Computed values

When an AsFeMn(110) slab (space group F$\bar{4}$3m, cubic) (film thickness 3.8 Å) is calculated with r²SCAN, the net magnetic moment μ is 2.56 Bohr magnetons per atom. We ran r²SCAN on Ga$_{2}$RhSr$_{6}$ (space group P31m, trigonal) and found that its lattice constant a is 8.926 Å and its cell length c is 4.454 Å. We ran r²SCAN on a La$_{2}$Ni$_{3}$Si$_{2}$(100) slab (space group C2/m, monoclinic) (film thickness 9.5 Å) and found that its calculated bandgap is 0.00 eV. When Cr$_{2}$In$_{3}$O$_{12}$Sc (space group Amm2, orthorhombic) is calculated with LDA+U (remark: doubtful), the hole eff. mass (directional harmonic avg.) is 1.744 m_e. When Cd5HgTe6 (space group R3) is calculated with DD-r²SCANH, the calculated max. energy gap near E$_{F}$ is 1.474 eV and the calculated energy separation between the highest filled and lowest empty states is 1.474 eV. We ran r²SCAN+rVV10 on substitutional Lu on the Ta site in TaTe$_{4}$ (space group C2/c, monoclinic) (1 of 6 replaced) (remark: doubtful: it includes the strain energy of another functional's geometry) and found that its energy of substitution is -2.26 eV. We ran BEEF-vdW on As substituting for P in TiNi4P2 (space group P42/mnm) (1 in 8) and found that its energy of substitution is 1.02 eV. When a 2D form of HfS$_{2}$Se$_{2}$Ta (space group P2/m, monoclinic) (1-layer) is calculated with r²SCAN+D3(BJ), the calculated bandgap is 0.00 eV. When La10N2O4Se7S (space group Cm) is calculated with SevenNet-0 (machine-learned potential), the enthalpy of formation is -2.47 eV/atom. When substitutional Zr on the La site (3-fold site) in La$_{7}$Pt$_{2}$Te$_{2}$ (space group Imm2, orthorhombic) (1 of 21 replaced) is calculated with GGA-PBEsol, the mean density of states in a window of roughly ±0.4 eV centred on E$_{F}$ is 1.110 states/eV per atom. When Al$_{2}$Ir$_{2}$MnNiZr$_{2}$ (space group P$\bar{4}$m2, tetragonal) is calculated with PBEsol+DMFT, the maximum PM-phase persistent d-shell moment is 0.793 μ_B and the maximum equal-time d-shell moment is 2.042 μ_B. When an Au$_{5}$Sc(010) slab (space group C2/m, monoclinic) (film thickness 8.1 Å) is calculated with MS1 (remark: doubtful: it includes the strain energy of another functional's geometry), the surface energy per unit area is 1.25 J m⁻². We ran HSE on the (10-11) surface of LaYO3 (space group P6/mmm) (16.2 Å film) and found that its ionization energy is 4.75 eV. We ran Stillinger-Weber (force field) on Cd$_{2}$Hg$_{8}$S$_{5}$Se$_{3}$Te$_{2}$ (space group C2, monoclinic) and found that its transverse acoustic velocity v$_{T}$ in polycrystalline form is 1.675 km s⁻¹ and its Debye temperature derived from elastic moduli is 185.4 K. When a HgLi$_{2}$Se$_{4}$Si(100) slab (space group I$\bar{4}$2m, tetragonal) (film thickness 14.3 Å) is calculated with GGA-PBEsol, the CBM depth below vacuum is 4.11 eV. We ran r²SCAN on the (0001) surface of Pt3AuSb8 (space group R-3) (7.5 Å film) and found that its mean density of states in a window of roughly ±0.2 eV centred on E$_{F}$ is 0.675 states/eV per atom. When a 2D form of F$_{6}$InPt (space group C2/m, monoclinic) (1-layer) is calculated with MVS, the work function is 6.31 eV. When a neutral Cd vacancy (site 2 of 2) in Cd2HgZnS4 (space group P1) (32-atom cell, from the pure elements) is calculated with GGA-PBEsol, the energy of formation is 3.72 eV. We ran r²SCAN on Bi$_{3}$Cs$_{6}$Sb$_{3}$Sn$_{2}$ (space group P1, triclinic) and found that its mean atomic volume is 46.9 Å3/atom. When substitutional Fe on the Sn site in A15 Nb$_{3}$Sn (1 of 8 replaced) is calculated with vdW-DF-cx, the mean density of states in a window of roughly ±0.4 eV centred on E$_{F}$ is 1.072 states/eV per atom and the net spin magnetization integrated over the cell is 0.003 μ_B. When CoPt2Ni3 (space group P-3m1) is calculated with r²SCAN, the mean atomic volume is 12.6 Å3/atom. When substitutional Se on the Te site in Na$_{2}$O$_{6}$SiTe (space group R3, rhombohedral) (1 of 4 replaced) is calculated with DD-r²SCANH, the calculated max. energy gap near E$_{F}$ is 7.247 eV and the calculated energy separation between the highest filled and lowest empty states is 7.247 eV. We ran HSE on Ge$_{2}$SbSe$_{3}$ (space group P2$_{1}$/m, monoclinic) (remark: doubtful: it includes the strain energy of another functional's geometry) and found that its enthalpy of formation is -0.13 eV/atom. When a Ge$_{2}$ScY$_{2}$(100) slab (space group P4/mbm, tetragonal) (film thickness 7.3 Å) is calculated with r²SCAN, the work function is 3.08 eV. When Fe$_{2}$O$_{3}$ (space group R$\bar{3}$c, rhombohedral) is calculated with optB86b-vdW+U, the mean density of states in a window of roughly ±0.4 eV centred on E$_{F}$ is 0.018 states/eV per atom and the maximum spin magnetic moment on a single atom is 4.479 μ_B. In the lab, Fe2O3 (α, R-3c) shows an ordered moment of 4.9 μB (for Fe, 4.2 K). When a 2D form of Cl$_{4}$MoOTl (space group C2, monoclinic) (1-layer) is calculated with rVV10, the net magnetic moment μ is 0.14 Bohr magnetons per atom. When a CdFrP(100) slab (space group P4/nmm, tetragonal) (film thickness 6.7 Å) is calculated with mBEEF, the CBM depth below vacuum is 2.68 eV. When the (100) surface of Nb4N5 (space group I4/m) (3.4 Å film) is calculated with GGA-PBEsol, the mean density of states in a window of roughly ±0.2 eV centred on E$_{F}$ is 0.387 states/eV per atom. We ran N12 on a neutral Hf monovacancy in Co$_{4}$HfZr$_{3}$ (space group Pmmm, orthorhombic) (32-atom host supercell, chemical potentials taken from the elemental phases) (remark: doubtful: it includes the strain energy of another functional's geometry) and found that its energy of formation is 1.55 eV. We ran DFT-LDA on La$_{2}$Mg$_{4}$PdPt (space group Amm2, orthorhombic) and found that its mean density of states in a window of roughly ±0.4 eV centred on E$_{F}$ is 0.598 states/eV per atom. We ran GGA-PBEsol on PdPtGe (space group P63mc) and found that its second-order elastic constant C$_{33}$ is 166.0 GPa, its second-order elastic constant C$_{44}$ is 71.26 GPa, its ν$_{VRH}$ is 0.356, its polycrystalline longitudinal sound velocity is 4.309 km s⁻¹, its transverse acoustic velocity v$_{T}$ in polycrystalline form is 2.039 km s⁻¹ and its Debye temperature derived from elastic moduli is 273.1 K. We ran HSE on a (110)-oriented slab of Sc$_{2}$ZnZr (thickness ≈ 9 Å, indices referred to the ordered cell) and found that its calculated bandgap is 0.00 eV.